Within DFT (PBEsol), YBi3O4Se2 (Amm2) is found to have a longitudinal speed of sound in a polycrystal of 3.929 km/s, a transverse speed of sound in a polycrystal of 2.061 km/s and an elastic Debye temperature of 262.3 K. Within hybrid DFT (HSE06), BeCd3Te4 (#215) is found to have a longitudinal speed of sound in a polycrystal of 3.518 km/s, a transverse speed of sound in a polycrystal of 1.844 km/s and an elastic Debye temperature of 194.2 K.